DFT results

a-In-Ga-O (cation ratio In:Ga = 2:1), Ga atom (bonded to 4 O; 3.52 Å from the defect) at interstitial H (charge -1; as a hydroxyl; nearest metals Ga at 2.4 Å, In at 2.5 Å, In at 2.7 Å, In at 2.9 Å and In at 3.0 Å)
functional: HSE06 on r2SCAN geometries
remark: such values missed their lab check; a learned potential made the glass; the structure isn't a minimum in HSE06; it may ionize in a larger cell; metals trap two of the electrons, and in HSE06 such forms are almost never as stable as charge +1
nuclear quadrupole coupling constant C_Q of ⁷¹Ga: 16.6 MHz

a-In-Zn-O (cation ratio In:Zn = 5:1), O atom (bonded to 4 In; 3.65 Å from the defect) at an O vacancy (charge 0; the missing O was bonded to 3 In; nearest metals In at 1.5 Å, In at 1.9 Å, In at 2.7 Å, In at 2.8 Å and Zn at 2.9 Å)
functional: HSE06 on r2SCAN geometries
remark: such values missed their lab check; a learned potential made the glass
C_Q (e²qQ/h) of ¹⁷O: 2.40 MHz

an O vacancy with added 2 H near the interface of amorphous Al2O3 on amorphous SiO2, 2.6 Å into the amorphous Al2O3 from interface 1
functional: hybrid DFT (HSE06)
remark: one site in one model; a metastable level; the passivant doesn't stay bonded at the defect; an unsure charge correction; this method missed its lab check
+4/+3 trap level above the valence band edge of amorphous Al2O3: 3.41 eV

GaP [F-43m], C on Ga's site at the coherent twin boundary on (111), rotation twin, q = +1
functional: r2SCAN (VASP)
Bader charge of C at the site nearest the fault plane: -1.0 e
distance from C on the site closest to the fault plane to its nearest P neighbor: 1.988 angstrom
C off-site displacement (site nearest the fault plane): 0.02 angstrom
Bader charge of C far from the fault: -1.0 e
distance from C to its nearest P neighbor in the bulk-like region far from the fault: 1.985 angstrom
off-center displacement of C far from the fault: 0.01 angstrom

surface reaction SiIOH_ads → SiOH_ads + I_ads on tetragonal MoSi2(110) terminated by both Mo and Si atoms
functional: RPBE//rev-vdW-DF2
remark: not checked against measurements
reaction energy with each species adsorbed separately: -0.25 eV

Mo_Si at the (131) twin boundary in C54 TiSi2, in place of one silicon atom 3.2 Å off the boundary plane, one impurity atom per 0.73 nm², indexed with a < b < c
functional: DFT (r2SCAN)
remark: not checked against measurements
solute binding energy relative to a substitutional site in bulk TiSi2, negative if bound: -0.26 eV

HfZrO4 [P21], Zn on Hf's site, an ordered alloy
functional: DD-RSH-CAM
charge-state transition level (0/2+) referenced to the VBM: 1.82 eV
charge-state transition level (0/2+) under the CBM: 4.90 eV

a-Ga-Zn-O (cation ratio Ga:Zn = 1:2), O atom (bonded to 1 Ga and 3 Zn; 3.74 Å from the defect) at an O vacancy (charge +2; the missing O was bonded to 4 Zn; nearest metals Zn at 1.9 Å, Zn at 2.1 Å, Zn at 2.4 Å, Zn at 3.0 Å and Zn at 3.3 Å)
functional: HSE06 on r2SCAN geometries
remark: such values missed their lab check; a learned potential made the glass
C_Q (e²qQ/h) of ¹⁷O: 3.45 MHz

fluorinated bixbyite In2O3(111), with 3.4 F per nm², reaction In(OH)2* + F* → In vacancy + InF(OH)2(g) at a top In atom (originally bonded to 3 O and 3 F), 1.78 nm² cell
functional: ωB97M-V//r2SCAN+rVV10
remark: not checked against measurements
ΔE_des of the etch product: 6.88 eV

wurtzite GaN [P6_3mc], cadmium–silicon defect pair (CdGa–SiGa), charge 0, C1 symmetry, local vibrational mode: the 9th highest of 10 found about its light atoms, in a phonon gap
functional: DFT (r2SCAN)
remark: the defect has a further local mode, which wasn't calculated
fraction of the mode's kinetic energy localized on the defect's Si atom: 0.43
fractional contribution to the kinetic energy of the mode from one nitrogen atom located 1.79 Å from the defect silicon: 0.11
proportion of the vibrational mode's kinetic energy carried by an N neighbour 1.78 Å away from the Si of the defect (greater share of 2 such neighbours): 0.09
fraction of the mode's kinetic energy on an N atom 1.78 Å from the defect's Si (smaller fraction of 2 such atoms): 0.05
fractional contribution to the kinetic energy of the mode from one nitrogen atom located 1.73 Å from the defect silicon: 0.03
vibration angle of the defect's Si atom with respect to the c-axis: 28 °

zincblende GaAs [F-43m], ruthenium interstitial (Ru_i), μ_tot(q = +1) = 1 μB, μ_tot(q = 0) = 2 μB
functional: r2SCAN + one-dimensional multiphonon theory with HSE06 coupling
remark: the carrier changes its orbital on the way; from an extrapolated curve; other routes probably dominate; such values missed their lab check badly, and real capture can be far faster
direct nonradiative multiphonon hole capture cross section at room temperature, initial charge state 0: 1.7e-19 cm²

the aqueous cleavage of the Si-Ge bond of Si(GeH3)(OH)2-GeH3 (a cluster model of SiGe) by HF2⁻, 6 further explicit waters, etchant at 1 mol/L, associative path
functional: ωB97M-V/C-PCM//B3LYP-D4
remark: this method missed its lab check
G(reactant complex) − G(separated reactants) at 25 °C: 20.3 kJ mol⁻¹
ΔG‡(TS1) vs. separated reactants (Si–F formation, 25 °C): 45.2 kJ mol⁻¹
free-energy difference at 25 °C (first intermediate, an adduct, minus separated reactants): 20.6 kJ mol⁻¹
Gibbs free energy of TS2 (Si–Ge bond cleavage) relative to the separated reactants at 25 °C: 34.3 kJ mol⁻¹
G(INT2) − G(separated reactants) at 25 °C (bond broken, new group on the center): 9.1 kJ mol⁻¹
G(TS3, H transfer) − G(isolated reactants) at 25 °C: 17.0 kJ mol⁻¹